Computed values

BaFe₄Sb₂O₁₂ (I4/m, No. 87); r2SCAN+U; E_form -1.92 eV per atom
CsPaIrO₆ (Imma, No. 74); r²SCAN; E_form -2.15 eV per atom
VGeAs (P4/nmm, No. 129); r²SCAN; E_form -0.28 eV per atom
Ba₂YMoO₆ (C2/m, No. 12); r2SCAN+U; E_form -3.09 eV per atom
DyRu2P2 (I4/mmm); r²SCAN; E_form -1.15 eV per atom
CsTm5Te8 (C2/m); r2SCAN+rVV10; E_form -1.65 eV per atom
CsNaSb (I4/mmm); r2SCAN+rVV10; E_form -0.54 eV per atom
Li₅InBr₈ (F4̄3m, No. 216); r2SCAN+rVV10; E_form -1.48 eV per atom